DFT results

Formula  Space group  System  Theory  Result
Nb2B2C  No. 187  -  r²SCAN  volume per atom 10.0 Å^3/atom
LiInSn2  No. 123  -  r²SCAN  ΔH_f -0.11 eV atom⁻¹
Au3Al  No. 221  -  G0W0@r2SCAN  inelastic lifetime τ of 2 eV electrons in the G0W0 approximation 12.3 fs; single-shot GW inelastic MFP of excited electrons at 2 eV 16.0 nm; single-shot GW inelastic MFP of excited electrons at 5 eV 3.6 nm; inelastic lifetime τ of 2 eV holes in the G0W0 approximation 17.6 fs; hole λ_inel (2 eV, G₀W₀) 13.1 nm
InP10N17  No. 8  -  HSE  calculated min. direct gap 3.81 eV; mass density 3.15 g/cc; energy relative to the most stable decomposition products 39 meV per atom
YAg3Te3  No. 160  -  evGW0  calculated VBM–CBM gap 1.07 eV
Ba2GaN2F  Ibam  -  a learned potential, on a structure that the potential relaxed and DFT didn't  V_MLIP (MLIP-relaxed geometry, not DFT-relaxed) 19.43 Å^3/atom; MLIP formation energy (MLIP-relaxed structure, no DFT relaxation) -1.442 eV atom⁻¹; MLP-predicted formation energy with respect to competing phases for a structure relaxed by the MLP only, without DFT 130 meV per atom
RbSbF4(010)  No. 40  -  r²SCAN  surface energy γ 0.15 J m-2
Sr4La4Al5TaSi2O24  No. 111  -  r²SCAN  compression modulus 203 GPa
TaNbC2  R-3m  -  r²SCAN  v_F (rms) 8.14 10⁵ m/s; ħω_p,a 7.34 eV; ħω_p,b 7.34 eV; intraband plasma frequency for c-axis polarisation 6.63 eV
MoRuGa2Si2  No. 22  -  r2SCAN with the gap of HSE06, with independent particles  thin-film extinction coefficient (k) at λ = 365 nm 1.91; film RI at 365 nm 3.53
Ti3BeB5  No. 189  -  r²SCAN  mass density 4.30 g/cc; energy relative to the most stable decomposition products 18 meV per atom; cohesive energy of the solid 6.38 eV atom⁻¹; DOS(E_F) 0.20 per eV per atom
Zr3GeO  No. 63  -  anisotropic Eliashberg theory in r2SCAN  anisotropic Eliashberg Tc with the r2SCAN functional (incl. SOC correction, if any) 0.2 K
NbZn2  P63/mmc  (10-11) surface  r²SCAN  surface energy γ 2.14 J m-2
InGaAlBiSb2  No. 156  -  r2SCAN, with independent particles  thin-film extinction coefficient (k) at λ = 365 nm 2.37; film RI at 365 nm 4.03
Ni4O3(O2)  No. 166  -  r2SCAN+U  mass density 6.28 g/cc
Ni4AlSi3  R3  (11-23) surface, no spin  r²SCAN  surface energy γ 1.25 J m-2
LiCa2Mg3  No. 194  -  r²SCAN  volume per atom 28.0 Å^3/atom
RuIr2  No. 62  -  HSE  net magnetic moment μ 0.00 μ_B/atom
HfTi3TaN5  No. 8  -  r²SCAN  compression modulus 294 GPa
TiSnO3  No. 182  -  TASK  calculated E_g^dir − E_g (TASK) 0.27 eV
Ni3Ge2  No. 187  -  r²SCAN  ΔH_f -0.22 eV atom⁻¹
ScTi2Ru3  No. 123  -  r²SCAN  net magnetic moment μ 0.00 μ_B/atom
Zr3Ti2MoN  No. 227  -  r²SCAN  ΔH_f -0.62 eV atom⁻¹
Sc2CF2  No. 12  -  HSE  calculated VBM–CBM gap 2.18 eV